{"formula": "gas-phase TaCl4(OH) fragmentation yielding TaCl4 and OH", "xc": "PBE0-D3(BJ)//ωB97X-D3(BJ)", "remark": "not checked against measurements", "bond dissociation energy at 0 K [eV]": 4.27}
{"formula": "gas-phase dissociation Si(iBu)Cl2 → SiCl2 + iBu", "xc": "CCSD(T)//ωB97X-D3(BJ)", "remark": "not checked against measurements", "bond dissociation energy at 0 K [eV]": 1.94}
{"formula": "gas-phase InH(OH)2 fragmentation yielding InH(OH) and OH", "xc": "CCSD(T)//ωB97X-D3(BJ)", "remark": "not checked against measurements", "bond dissociation energy at 0 K [eV]": 3.82}
{"formula": "the gas-phase dissociation HfCp2Cl2 → HfCp2Cl + Cl", "xc": "ωB97M-V//ωB97X-D3(BJ)", "remark": "not checked against measurements", "bond dissociation energy at 0 K [eV]": 4.66}